First-principles data

Compound & Symmetry & Case & Functional & Remark & Result \\
\hline
InGaZnO4 (indium gallium zinc oxide) & No. 10 & antimony-for-gallium substitution, cation-ordered supercell, global-minimum configuration found per charge state & DD-r2SCAN & not checked against measurements & transition level ε(2+/0) measured from the VBM 3.26 eV; pressure coefficient of the (+2/0) transition level relative to the valence band maximum 0 meV/GPa; pressure coefficient of the energy separation from the (+2/0) level up to the CBM 23 meV/GPa \\
α-cristobalite SiO2(101) with 4.9 single Si-OH groups per nm² & - & etch step (*O)3Si(CH3) + O(g) → (*O)3Si(CH2•) + OH(g) (O• taking H), in-plane supercell area: 1.63 nm2 & RPBE//r2SCAN+rVV10 & not checked against measurements; its electronic state is in doubt & reaction energy with products still adsorbed, relative to the separated reactants -0.37 eV; desorption energy of the volatile product 0.23 eV \\
non-crystalline HfO2 with 6.7 surface OH groups per square nanometer & - & reaction O-H* + HfCl4 → O-HfCl3* + HCl at a full inhibitor layer of bis(dimethylamino)dimethylsilane (bound by SiMe2(NMe2)2 + H* → SiC4H12N* + C2H7N; 1.7 per nm²), less one molecule per cell,, at a gas pressure of 10 Pa, in a 1.19 nm² simulation cell & transition-state theory on optB88-vdW//r2SCAN+rVV10 & not checked against measurements; from a constrained structure, not a true saddle; one patch of a glass that a learned potential made; the true top may be higher; with estimated vibrations & Arrhenius activation energy of the reaction from the adsorbed state at 250 °C 0.76 eV; log10 of the rate constant from the adsorbed state in s⁻¹ at 250 °C 5.8; log10 of the probability of reaction per gas-surface collision at 250 °C 0.0 \\